Computed values

r2SCAN gives Zr5CN4 (space group C2/m) ((100) plane strained biaxially by +3%, remaining dimensions unchanged) a ⟨dNN⟩ of 2.313 Å, a smallest first-neighbour distance of carbon of 2.292 Å and a maximum first-shell C–neighbour separation r_max of 2.342 Å.
PBE+U gives CuVSSe (space group Pmm2) a DOS within ~0.2 eV of EF of 0.080 states/eV per atom, a spin polarization near the Fermi level of 99.99 % and a highest spin magnetic moment among all atomic sites of 1.975 μB.
CHGNet 0.3.0 (machine-learned potential) predicts that HfNbCN (space group R3m) (uniaxial strain ε = +3% along [1-100]) has an average volume per atom of 11.7 A^3/atom.
r2SCAN gives Sn2C3Si3 (space group P3m1) an average volume per atom of 17.4 A^3/atom.